SnGe₂Si₇ [R3m] was studied in r2SCAN, where its a-axis length equals 3.958 Å, its cell length c equals 48.56 Å, its volumetric mass density equals 3.484 g/cm3 and its mean nearest-neighbour (NN) spacing equals 2.384 Å.
Within rVV10, HgP₂ [P6₃/mmc] is found to have a lowest zone-center optical phonon frequency (negative if imaginary) of 13.23 cm⁻¹.
Hg₂ZnSeTe₂ [Imm2] (at 3 GPa) was studied in PET-OMat-S (machine-learned potential) (remark: without LO-TO splitting), where its maximum zone-center phonon frequency (no LO-TO splitting) equals 185 cm⁻¹.
Within LAK, MnFe₂In [Fm3̄m] (remark: not the ground state) is found to have a formation energy per atom of 0.31 eV per atom.
Zr₄TeSe₃ [I4mm] was studied in SevenNet-l3i5 (machine-learned potential), where its formation energy per atom equals -1.13 eV per atom.
Within HSE06, HfZrC [P3m1] is found to have a lowest zone-center optical phonon frequency (negative if imaginary) of 156.7 cm⁻¹.
Within SCAN+rVV10, ZrTiTa₂Mo₆ [Amm2] is found to have a DOS near EF (about ±0.4 eV) of 0.825 states/eV per atom.
Within SG4, tantalum monophosphide [I4₁md] (-0.8% uniaxial strain along [110]) is found to have an E_strained − E_unstrained of 1.398 meV per atom and a uniaxial stress (+ tensile, − compressive) of -3.487 GPa.
Mg2NiN2 [C2/m] (-1.5% biaxial strain in the (001) plane) was studied in MS-B86bl, where its theoretical bandgap energy equals 0.00 eV.
YLuNbAsO₈ [I4̄m2] was studied in r2SCAN (remark: without LO-TO splitting), where its maximum zone-center phonon frequency (no LO-TO splitting) equals 921 cm⁻¹.
Ta₃AlC₂ MAX phase (at 4 GPa) was studied in PBEsol, where its DOS near EF (about ±0.4 eV) equals 0.185 states/eV per atom.
Within r2SCAN, Ta₃Nb₃Ir₂ [Pmm2] is found to have an electron-phonon coupling strength λ of 0.296 and an electron mean free path λ (300 K) of 8.024 nm.
Within r2SCAN+D3(BJ), eta-AuSn₄ [Ccce] (+0.8% biaxial strain in the (001) plane) is found to have a DOS near EF (about ±0.2 eV) of 0.404 states/eV per atom, an E_strained − E_unstrained of 0.986 meV per atom and an average in-plane normal stress (+ tensile, − compressive) of 0.826 GPa.
Within PBEsol, Sc₆RuP₂ [P6̄2m] is found to have a bulk modulus B of 96 GPa.
Within PBEsol, Pd3Zn [I4/mmm] is found to have a DOS near EF (about ±0.2 eV) of 0.856 states/eV per atom and a mean Fermi speed of 2.669 10⁵ m/s.
Within r2SCAN, BeZn4Se2Te3 [Cm] (at 2 GPa) is found to have a V/N of 24.1 A^3/atom.
Within PBEsol, NaKS [F4̄3m] is found to have a lowest zone-center optical phonon frequency (negative if imaginary) of 137.9 cm⁻¹, a mean clamped-ion dielectric constant of 3.405, an orientationally averaged refractive index in the long-wavelength limit of 1.845 and a birefringence Δn (ne − no) of 0.000.
MgZn₃O₄ [P4̄3m] was studied in PBEsol, where its V/N equals 11.8 A^3/atom.
Within PBEsol, Sc2MnNbO7 [Cm] is found to have a formation energy per atom of -2.84 eV per atom.
MgCdZn₃S₅ [R3m] was studied in r2SCAN+D3(BJ), where its formation energy per atom equals -1.11 eV per atom.
In experiments on NbO2F (cubic, Pm-3m), the density is 4 g/cm³ (298 K). Within HSE06, niobium dioxide fluoride [Imma] is found to have a volumetric mass density of 3.972 g/cm3, a mean nearest-neighbour (NN) spacing of 1.941 Å, an a-axis length of 5.611 Å, a b lattice parameter of 7.618 Å, a cell length c of 5.630 Å and an avg. NN distance at the Nb site (6 neighbors) of 1.964 Å.
HfGeSe₄ [I4₁/a] (+2.4% uniaxial strain along [100], other dimensions held) was studied in SevenNet-0 (machine-learned potential), where its lowest zone-center optical phonon frequency (negative if imaginary) equals 56.37 cm⁻¹.
BaIrRhP₂ [I4̄m2] was studied in r2SCAN-L, where its V/N equals 20.0 A^3/atom.
MgHgC₄N₄S₄ [I4̄] was studied in LDA (remark: doubtful: it relaxed to a cell whose proportions differ from the given one's by over 8%), where its formation energy per atom equals -0.09 eV per atom.